CAM-B3LYP run on ordered MgGe₀.₅Si₀.₅N₂ in No. 31, In on the Si site, 1 out of 4 finished: total spin moment per cell = 1 μB, max. atomic spin moment ms = 0.640 μB
r2SCAN+rVV10 run on Na₂PbMnCl₆ in No. 146 finished: max. atomic spin moment ms = 4.568 μB
HSE run on Sr₂TaN₃ in No. 15, As on the N site (site 1 of 4), 1 out of 12 finished: lattice parameter a = 6.287 Å, lattice parameter b = 11.24 Å, unit-cell parameter c = 12.95 Å, ⟨d⟩ from the doped site to its 2 NNs = 2.514 Å, volumetric strain based on volume per atom = 7.293 %
GGA-PBEsol run on CePtAl₄Ge₂ in No. 166, neutral Ce on the Al site (4-fold site), 32-atom supercell finished: total spin moment per cell = 2.89 μB, max. atomic spin moment ms = 0.549 μB
GGA-PBEsol run on TiNb3Co7Cu in R3m, Li substituting for Cu, 1 in 4 finished: substitutional energy = 0.66 eV
r²SCAN run on Ag₇Cu₂ in No. 148 finished: E_form = 0.08 eV/atom
HSE run on TaW3Mo4 in Pmmm, Re substituting for W (site 2 of 2), 1 in 12 finished: substitutional energy = -0.07 eV
HSE run on CaY₂SnN in No. 123, neutral B interstitial defect, 30-atom supercell finished: near-Fermi-level density of states (DOS, window half-width ≈ 0.4 eV) = 0.271 states/eV per atom
r2SCAN+SOC run on Y₃AuAl₃Ge₂(101̄0) surface in No. 189, 6.0 Å thick film finished: near-Fermi-level density of states (DOS, window half-width ≈ 0.2 eV) = 0.213 states/eV per atom
GAM run on Ti₆GaSi in No. 187, As on the Si site, 1 out of 6 finished: near-Fermi-level density of states (DOS, window half-width ≈ 0.4 eV) = 0.992 states/eV per atom
TASK run on Zr₃GeO₈ in No. 121, Li on the Zr site (8-fold site), 1 out of 6 finished: total spin moment per cell = 3.001 μB, max. atomic spin moment ms = 0.542 μB
GGA-PBEsol run on SrMn2Sb2 in P-3m1, Si substituting for Sb, 1 in 12 finished: substitutional energy = 0.65 eV
HSE run on ZrTiTa₃Si₄ in No. 4 finished: E_form = -0.83 eV/atom
HSE03 run on ordered Mg₀.₂Cd₀.₈O(100) surface in No. 82, 15.7 Å thick film finished: calculated minimum direct energy gap = 0.698 eV
r²SCAN run on TaPd₅Al in No. 123 finished: near-Fermi-level density of states (DOS, window half-width ≈ 0.4 eV) = 0.440 states/eV per atom
r²SCAN run on Cs2PdS2 in Immm, (010) surface, 18.4 Å film finished: IP = 3.81 eV
HSE run on Sr₃In₂Sn₂ in No. 71 (remark: doubtful: it includes the strain energy of another functional's geometry) finished: E_form = -0.61 eV/atom
HSE run on NaBa3SbO6 in R-3c, neutral Na vacancy, 44-atom cell finished: calculated largest energy gap near the Fermi level = 4.464 eV, calculated energy separation between the highest filled and lowest empty states = 0.000 eV, total spin moment per cell = 1 μB, max. atomic spin moment ms = 0.103 μB
HSE run on Hf₆FeGe₂ in No. 157, neutral Hf self-interstitial, 27-site supercell, all Δμ = 0 relative to the elemental phases (remark: doubtful: it includes the strain energy of another functional's geometry) finished: formation energy = 3.51 eV
PET-MAD-S 1.6 (machine-learned potential) run on La₂Pd₃InSn₄ in No. 115, neutral In on the Sn site (site 1 of 3), 30-site supercell, all Δμ = 0 relative to the elemental phases finished: formation energy = 0.02 eV
DFT-LDA run on ordered BiSbS₁.₅Te₁.₅ in No. 12, neutral missing S atom (6-fold site), 30-site supercell, all Δμ = 0 relative to the elemental phases (remark: doubtful: it includes the strain energy of another functional's geometry) finished: formation energy = 2.45 eV
HSEsol+SOC run on LuBiO4 in C2/c, (010) surface, 5.5 Å film finished: IP = 8.11 eV
rVV10 run on TiBr₂I in No. 63 finished: near-Fermi-level density of states (DOS, window half-width ≈ 0.4 eV) = 1.080 states/eV per atom, max. atomic spin moment ms = 0.132 μB
rev-vdW-DF2 run on InSbSeTe2 in R-3m, sheet, 1 layer (remark: doubtful) finished: electron affinity (EA) = 5.04 eV
HSE run on Ga8PAs4Sb3 in R3m finished: calculated energy separation between the highest filled and lowest empty states = 0.121 eV
mBEEF run on wurtzite MgSe, C on the Se site, 1 out of 24 finished: calculated largest energy gap near the Fermi level = 2.062 eV [expt.: undoped MgSe (zinc blende, F-43m): band gap 4.05 eV (300 K)]
GGA-PBEsol run on La2AgCu in Pmn21, (010) surface, 15.0 Å film finished: calculated E_gap = 0.00 eV
HSE run on Ti5Pd3 in P4/mmm, (110) surface, 4.1 Å film (remark: doubtful: it includes the strain energy of another functional's geometry) finished: surface energy σ = 1.99 J/m^2
r2SCAN+rVV10 run on PtNiSb₄(110) surface in No. 10, 6.3 Å thick film finished: calculated minimum direct energy gap = 0.325 eV
GGA-PBEsol run on Ta2Mn in I4/mmm, (001) surface, 4.8 Å film finished: workfunction = 4.03 eV
r2SCAN+rVV10 run on YMn₃Al₃GaO₁₂ in No. 148 (remark: not the ground state) finished: E_form = -2.85 eV/atom
MACE-MPA-0 (machine-learned potential) run on Y₅S₆ in No. 12 finished: E_form = -2.08 eV/atom